Simulation summary

BaMn2TiSi2O10 (P21/m); r2SCAN+U; average Ba Bader charge: 1.69 e; average Mn Bader charge: 1.82 e; average Ti Bader charge: 2.35 e; average Si Bader charge: 3.33 e; average O Bader charge: -1.43 e
Ni5SiBi (P4/mmm); r²SCAN; average Ni Bader charge: -0.16 e; average Si Bader charge: 0.58 e; average Bi Bader charge: 0.23 e
LaPd₃Al₂ (P6/mmm); r²SCAN; average La Bader charge: 1.56 e; average Pd Bader charge: -1.55 e; average Al Bader charge: 1.55 e
Ba2VO4 (P21/c); r2SCAN+U; average Ba Bader charge: 1.58 e; average V Bader charge: 2.02 e; average O Bader charge: -1.30 e
CaNb(BO₃)₂ (R3̄); r²SCAN; average Ca Bader charge: 1.66 e; average Nb Bader charge: 2.59 e; average B Bader charge: 2.42 e; average O Bader charge: -1.51 e
Ca₁₂Au₆Al (Im3̄); r²SCAN; average Ca Bader charge: 1.25 e; average Au Bader charge: -1.91 e; average Al Bader charge: -3.56 e
LaAlSn (I41md); r²SCAN; average La Bader charge: 1.36 e; average Al Bader charge: 0.71 e; average Sn Bader charge: -2.07 e
BaBi2Nb2O9 (I4/mmm); r²SCAN; average Ba Bader charge: 1.58 e; average Bi Bader charge: 1.99 e; average Nb Bader charge: 2.86 e; average O Bader charge: -1.25 e
Eu₃GdV₄O₁₆ (C222); r²SCAN; average Eu Bader charge: 2.21 e; average Gd Bader charge: 2.25 e; average V Bader charge: 2.26 e; average O Bader charge: -1.12 e
La₂NiIr₄P₃ (P4̄m2); r²SCAN; average La Bader charge: 1.60 e; average Ni Bader charge: 0.11 e; average Ir Bader charge: -0.63 e; average P Bader charge: -0.26 e
Pd₄SnSb (C2/m); r²SCAN; average Pd Bader charge: -0.33 e; average Sn Bader charge: 0.77 e; average Sb Bader charge: 0.55 e
GdV₆Sn₆ (P6/mmm); r²SCAN; average Gd Bader charge: 1.41 e; average V Bader charge: 0.55 e; average Sn Bader charge: -0.79 e
Cs₂TiP₄O₁₃ (P1̄); r²SCAN; average Cs Bader charge: 0.92 e; average Ti Bader charge: 2.46 e; average P Bader charge: 3.87 e; average O Bader charge: -1.52 e
Ra5Al5Pb (P-6m2); r²SCAN; average Ra Bader charge: 1.08 e; average Al Bader charge: -0.66 e; average Pb Bader charge: -2.11 e
Ge₃As₂P (C2/m); r2SCAN+rVV10; average Ge Bader charge: 0.38 e; average As Bader charge: -0.31 e; average P Bader charge: -0.50 e
SrLaPt₂ (Amm2); r²SCAN; average Sr Bader charge: 1.34 e; average La Bader charge: 1.54 e; average Pt Bader charge: -1.44 e
Zr₃Rh₂ (P4/mmm); r²SCAN; average Zr Bader charge: 1.09 e; average Rh Bader charge: -1.61 e
Cu₂Au₃Zn₄ (Immm); r²SCAN; average Cu Bader charge: 0.18 e; average Au Bader charge: -0.60 e; average Zn Bader charge: 0.36 e
C12H8F12I2N2 (P-1); r2SCAN+rVV10; average C Bader charge: 0.81 e; average H Bader charge: 0.06 e; average N Bader charge: -1.35 e; average I Bader charge: 0.21 e; average F Bader charge: -0.66 e
Sr₆BiSb₂I₃ (C2/m); r2SCAN+rVV10; average Sr Bader charge: 1.44 e; average Bi Bader charge: -1.96 e; average Sb Bader charge: -2.01 e; average I Bader charge: -0.88 e
Au₃Bi (P6₃/mmc); r²SCAN; average Au Bader charge: -0.26 e; average Bi Bader charge: 0.77 e
TlCuTiSe₃ (P2₁/m); r²SCAN; average Tl Bader charge: 0.62 e; average Cu Bader charge: 0.35 e; average Ti Bader charge: 1.71 e; average Se Bader charge: -0.89 e
La₆NiZn₅ (Immm); r²SCAN; average La Bader charge: 1.14 e; average Ni Bader charge: -1.50 e; average Zn Bader charge: -1.06 e
RbZnBP₂O₈ (P1̄); r²SCAN; average Rb Bader charge: 0.92 e; average Zn Bader charge: 1.40 e; average B Bader charge: 2.46 e; average P Bader charge: 3.89 e; average O Bader charge: -1.57 e